DFT results

r2SCAN+rVV10 run on isolated slab with 5 metal-atom layers built from bulk non-polar Pbcn HfO2 in the (101) orientation, indexed on a 4.9 × 5.7 × 5.2 Å cell, bare (remark: not checked against measurements) finished: mean effective coordination number CN_eff for cation plane 1 from the top surface and its counterpart from the bottom surface = 4.6, mean effective coordination number CN_eff for cation plane 2 from the top surface and its counterpart from the bottom surface = 5.5, mean effective coordination number CN_eff for cation plane 3 from the top surface and its counterpart from the bottom surface = 5.8
r2SCAN+rVV10 run on unsupported (101) nanosheet comprising 4 cationic layers of orthorhombic Pca21-Hf0.5Zr0.5O2, polar axis c, Hf and Zr in alternate planes, with 3 H2O taken up on each face and 1 × (H⁺ taken off on the positive face and H⁺ added on the negative face) per 37 Å² cell (remark: not checked against measurements) finished: effective coordination number in cation layer 1, counted from the positively polarized surface = 6.1, effective coordination number in cation layer 2, counted from the positively polarized surface = 7.2, effective coordination number in cation layer 3, counted from the positively polarized surface = 6.9, effective coordination number in cation layer 4, counted from the positively polarized surface = 6.5
r2SCAN+rVV10 run on a free-standing (001) film of 6 cation layers cut from tetragonal (P42/nmc) ZrO2, indexed on a 3.6 × 3.6 × 5.2 Å cell, with 2 H2O taken up on each face per 26 Å² cell (remark: not checked against measurements; the film left that phase as it relaxed, and what it became depends on the search) finished: mean effective coordination number CN_eff for cation plane 1 from the top surface and its counterpart from the bottom surface = 6.5, mean effective coordination number CN_eff for cation plane 2 from the top surface and its counterpart from the bottom surface = 6.6, mean effective coordination number CN_eff for cation plane 3 from the top surface and its counterpart from the bottom surface = 6.6